Calculated properties

HfTiTe4 [P2/m] by r2SCAN+D3(BJ) -> shortest distance from Ti to another atom 2.786 Å